Calculated properties

At the DFT-r2SCAN level, a Zn atom (bonded to 4 O; 3.74 Å from the defect) at an O vacancy (charge 0; the missing O was bonded to 1 Ga and 3 Zn; nearest metals Zn at 1.5 Å, Zn at 1.6 Å, Zn at 1.6 Å, Ga at 2.6 Å and Zn at 3.2 Å) in amorphous Ga-Zn-O with Ga:Zn = 1:5 (remark: not checked against measurements; a learned potential made the glass; with the core hole its sign may differ) shows an initial-state Zn 1s binding energy relative to the average for zinc in the defect-free film of 0.17 eV and an initial-state chemical shift of the Zn 1s XPS binding energy from the same atom's defect-free value of -0.02 eV. According to DFT-r2SCAN, a Zn atom (bonded to 3 O; to 4 O without the defect; 2.65 Å from the defect) at an O vacancy holding one H (charge +1; as H on metal; the missing O was bonded to 2 In and 2 Zn; nearest metals Zn at 1.8 Å, In at 2.0 Å, In at 2.5 Å, Zn at 2.7 Å and In at 3.5 Å) in a-In–Ga–Zn–O with cation ratio In:Ga:Zn = 2:1:3 (remark: not checked against measurements; a learned potential made the glass; without the cell's charged background, about 0.2 eV higher per unit of positive charge; with the core hole its sign may differ) has an initial-state Zn 1s binding energy relative to the average for zinc in the defect-free film of 0.79 eV and an initial-state chemical shift of the Zn 1s XPS binding energy from the same atom's defect-free value of 0.89 eV. According to DFT-r2SCAN, a Zn atom (bonded to 4 O; 2.68 Å from the defect) at interstitial H (charge -1; as a hydroxyl; nearest metals Zn at 2.4 Å, Zn at 2.6 Å, Zn at 2.7 Å, Zn at 2.9 Å and Zn at 3.0 Å) in amorphous In-Zn oxide (In:Zn = 1:5) (remark: not checked against measurements; a learned potential made the glass; it may ionize in a larger cell; metals trap two of the electrons, and in HSE06 such forms are almost never as stable as charge +1; without the cell's charged background, about 0.2 eV higher per unit of positive charge; with the core hole its sign may differ) has an initial-state Zn 1s binding energy relative to the average for zinc in the defect-free film of -0.28 eV and an initial-state chemical shift of the Zn 1s XPS binding energy from the same atom's defect-free value of 0.07 eV. According to DFT-r2SCAN, a Zn atom (bonded to 4 O; 2.87 Å from the defect) at an O vacancy with one H 3.9 Å away (charge -1; as H on metal; the missing O was bonded to 1 In and 3 Zn; the metals nearest to the vacant site are Zn at 1.5 Å, Zn at 1.7 Å, Zn at 1.8 Å, Zn at 2.6 Å and Zn at 2.9 Å) in amorphous In-Zn-O with In:Zn = 1:3 (remark: not checked against measurements; a learned potential made the glass; metals trap two of the electrons, and in HSE06 such forms are almost never as stable as charge +1; without the cell's charged background, about 0.2 eV higher per unit of positive charge; with the core hole its sign may differ) has an initial-state Zn 1s binding energy relative to the average for zinc in the defect-free film of -0.27 eV and an initial-state chemical shift of the Zn 1s XPS binding energy from the same atom's defect-free value of -0.02 eV.